First-principles data

* the reaction CH2C(C)C(CH2)CH2* → CH2C(C)C(CH)CH2* + H* on Ru(10-15): rev-vdW-DF2 (remark: this method missed its lab check) ETS − EIS, with the adsorbed reactant as initial state 0.84 eV